Calculated properties

orthorhombic MgScSi (space group Cmcm, orthorhombic) was studied in r²SCAN, where its cell volume per atom equals 19.3 Å³/atom. Within HSEsol, LiNbSe2 (space group P63/mmc) is found to have a cell volume per atom of 17.4 Å³/atom.